Simulation summary

[harmonic transition-state theory on optB88-vdW//rev-vdW-DF2] loss of a C atom from CNH* to give NH* + C* on an Al-terminated θ-CuAl2(001) slab (remark: the same calculation in rev-vdW-DF2 missed its lab check on barriers): decadic logarithm of the forward rate coefficient in s⁻¹ at 200 °C = 3.7, decadic logarithm of the forward rate coefficient in s⁻¹ at 300 °C = 5.4, decadic logarithm of the forward rate coefficient in s⁻¹ at 400 °C = 6.5, log10 of the backward rate constant in site⁻¹ s⁻¹ at 300 °C and unit coverages = -7.2
[ωB97M-V//r2SCAN+rVV10] HBr/Si(111):Cl, with each top-layer Si bonded to a single Cl, molecular adsorption, coverage 0.87 nm⁻² (remark: not checked against measurements): binding energy to the surface (negative if bound) = -0.16 eV
[PBEsol] isolated Mo adatom on Rh(110) (remark: the same calculation in r2SCAN+rVV10 missed its lab check on metal adatoms; one such structure, met by chance): adsorption energy vs. the gas-phase atom in the incorporated or restructured geometry = -7.193 eV
[HSE06] bixbyite In2O3 (Ia-3, No. 206), defect pair of substitutional Si on the In site and substitutional N on the O site, charge +3, spin 1/2, on the In site with 6 O at a mean 2.19 Å, about C1 symmetry, nucleus: O with 1 N at 1.36 Å and 2 In at 2.31 to 2.35 Å, 1.36 Å from the atom with the most spin: atomic p spin population ρ_p (PAW sphere) = 0.155 electrons
[ωB97X-D3(BJ)] gaseous HfO2⁺, doublet, cation of: hafnium dioxide: shortest center-to-ligand Hf-O distance = 1.710 Å, longest center-to-ligand Hf–O distance = 1.898 Å, angle between two Hf–O bonds = 99 °
[HSE06-D3(BJ)//r2SCAN+rVV10] amorphous SiO2 with 4.1 OH per nm², reaction [C2H3O2]* + Ru(EtCp)2 → EtCp* + [C2H3O2]Ru(EtCp) (Ru(EtCp)2 = bis(ethylcyclopentadienyl)ruthenium) at a full inhibitor layer of acetic acid (bound by AcOH + OH* → C2H3O2* + H2O; 3.4 per nm²), less one molecule per cell,, 1.45 nm² cell (remark: not checked against measurements; one patch of a glass that a learned potential made; the slab has a lower form): ΔE, separated reactants → adsorbed products = 1.65 eV, reaction energy from the separated reactants to the separated products = 2.84 eV
[r2SCAN+rVV10] a free-standing (-111) film of 6 cation layers cut from monoclinic (P21/c) ZrO2, bare, doped with 2 Y for Zr and 1 O vacancy per 44 Å² cell, dopants in the second cation layer (remark: not checked against measurements): average effective coordination number of Y = 7.4, mean Y bond distance = 2.314 Å, average Bader charge of Y = 2.25 e, d_min(Y–Y) = 3.61 Å, d_min(Y–V_O) = 4.10 Å, mean per-bond change in bond vector at large distances from the dopants = 0.11 Å
[scalar-relativistic r2SCAN] two-atom system of uncharged O and Ni in free space, lowest-energy state found, ratio of the interatomic potential to the unscreened nuclear repulsion (remark: not checked against measurements): screening function of the repulsive pair potential at 0.125 Å = 0.417, screening function of the repulsive pair potential at 0.15 Å = 0.361, screening function of the repulsive pair potential at 0.2 Å = 0.273, screening function of the repulsive pair potential at 0.25 Å = 0.211, screening function of the repulsive pair potential at 0.3 Å = 0.169, screening function of the repulsive pair potential at 0.35 Å = 0.137
[harmonic transition-state theory on r2SCAN+rVV10//rev-vdW-DF2] Mo(NH)Cl4* → Mo(NH)Cl3* + Cl* on the Mo/N-terminated β-Mo2N(001) surface (remark: the same calculation in rev-vdW-DF2 missed its lab check on barriers): decadic logarithm of the forward rate coefficient in s⁻¹ at 200 °C = 10.8, decadic logarithm of the forward rate coefficient in s⁻¹ at 300 °C = 11.2, decadic logarithm of the forward rate coefficient in s⁻¹ at 400 °C = 11.5
[ωB97M-V//r2SCAN+rVV10] Hf(OtBu)4 adsorbed on 4H-SiC(0001), with one OH on each top Si atom, coverage 0.56 per nm², intact (remark: not checked against measurements; an idealized termination): binding energy to the surface (negative if bound) = -0.97 eV
[RPBE//rev-vdW-DF2] dissociation of adsorbed CH3C(C)C(C)CH2 into adsorbed CH3C(C)C(C)CH and H on Ru(10-11): activation energy from the adsorbed reactant = 0.79 eV
[r2SCAN with HSE06 band edges] α-Si3N4, interstitial Mn atom, using elemental reference phases for the atomic chemical potentials (remark: a lower state may be missing; not checked against measurements): defect formation energy at mid-gap = 2.71 eV, stable charge state q at midgap E_F = 2 e
[PBEsol] Co at the Σ5 [001] symmetric tilt grain boundary with (210) boundary plane in fcc Cu, Cu-site substitution, solute areal density 1.17 nm⁻² (remark: the solute's site lies off the boundary plane): magnetic moment of the Co solute = 1.37 μ_B
[r2SCAN with a full core hole] amorphous In-Ga-Zn oxide (In:Ga:Zn = 3:1:1), O atom (neighbours Ga at 1.84 Å (which has 4 O), In at 2.12 Å (5 O), In at 2.15 Å (6 O)), defect-free, quenched sample 2, 1 eV broadening, energy scale calibrated to ZnO's measured peak (remark: not checked against measurements; a learned potential made the glass): O K-edge XAS peak cross-section (1st of 4 peaks) = 1.10 Mb, oxygen K-edge photoabsorption cross section at peak 2 of 4 = 0.80 Mb, peak absorption cross section σ_peak at the oxygen K edge (3rd peak out of 4) = 0.58 Mb, σ_peak (O K-edge, peak 4 of 4) = 0.43 Mb
[HSE06] H-decorated O vacancy near the interface of amorphous Al2O3 on amorphous In3GaZn2O8, at a depth of 0.4 Å in amorphous Al2O3 from interface 1 (remark: one site in one model; not checked against measurements): H binding energy at fixed charge state q = +1 (free-atom reference, positive = bound) = 3.75 eV
[HSE06 (partly with r2SCAN force constants) + T-matrix and Boltzmann transport] AlN, substitutional Si on the Al site, 1E20 defects/cc, defect charge +1, free-carrier scattering off (remark: the same calculation in r2SCAN missed its lab check on dopants that give free carriers; the defect's scattering is probably a little low): average defect scattering rate of 2 THz phonons from the force-constant difference alone = 0.023 ns⁻¹, average defect scattering rate of 3 THz phonons from the force-constant difference alone = 0.14 ns⁻¹, average defect scattering rate of 4 THz phonons from the force-constant difference alone = 0.51 ns⁻¹, average defect scattering rate of 6 THz phonons from the force-constant difference alone = 3.7 ns⁻¹, average defect scattering rate of 8 THz phonons from the force-constant difference alone = 23 ns⁻¹, average defect scattering rate of 12 THz phonons from the force-constant difference alone = 23 ns⁻¹
[r2SCAN-D4//ωB97X-D3(BJ)] polar dissociation of an isolated SiHCl2 molecule to SiCl2⁺ and H⁻ by electron impact (remark: not checked against measurements): thermochemical reaction threshold ΔE(0 K) = 10.86 eV
[r2SCAN+rVV10//rev-vdW-DF2] Ti(CH3)(NH2)Cl3* + H* → Ti(NH2)Cl3* + CH4* on TiN(100) (N/Ti termination) (remark: this method puts whole depositions too far uphill): energy of reaction with all species adsorbed separately = -1.30 eV
[HSE06] hafnon (HfSiO4), substitutional P on the Si site, total spin moment of 1 μB in the -4 charge state and 0 μB in the -5 charge state (remark: it has rearranged away from the named sites; one charge is never the lowest (negative U); an unsure charge correction): (4−/5−) defect level above the top of the valence band = 6.52 eV, (4−/5−) defect level below the bottom of the conduction band = 0.73 eV
[r2SCAN] W (Im-3m, No. 229), In substituting for W at the unstable stacking fault for 1/2[1-11] slip on (110) (remark: not checked against measurements): segregation energy at the site closest to the fault plane (negative = bound) = -0.904 eV, Δγ per 1% of sites (dilute random solution estimate) = -37.6 mJ/m²
[r2SCAN] a-InGaZnO4 at a low density of 5.24 g/cm³, O atom (bonded to 3 In and 1 Zn; 2.65 Å from the defect) at an O vacancy (charge +2; the missing O was bonded to 2 In and 2 Zn; nearest metals Zn at 2.3 Å, Zn at 3.1 Å, In at 3.1 Å and In at 3.2 Å) (remark: such values missed their lab check; a learned potential made the glass; the sign means little, as η is near 1): ¹⁷O quadrupolar coupling constant C_Q = 1.97 MHz, EFG tensor asymmetry = 0.91
[r2SCAN+rVV10//rev-vdW-DF2] reaction AlCpCl2* → AlCl2* + (Cp)* on Al-terminated Al3Ti(110) (remark: this method puts whole depositions too far uphill): energy of reaction with all species adsorbed separately = 0.30 eV
[vdW-DF2] BF3 adsorbed on bare Mo(110), coverage 0.89 per nm², intact: d_min(B_ads-Mo_surf) = 2.57 Å
[transition-state theory on r2SCAN+rVV10] lone Al adatom at an A-type step edge on the Al(111) surface (remark: this method missed its lab check on barriers; only a scale, as the barrier is under 3 kT): single-path rate of terrace migration by hopping at 25 °C = 1.1e+12 s⁻¹, single-path rate of terrace migration by hopping at 100 °C = 1.3e+12 s⁻¹, single-path rate of terrace migration by hopping at 250 °C = 1.6e+12 s⁻¹, single-path rate of terrace migration by hopping at 400 °C = 1.7e+12 s⁻¹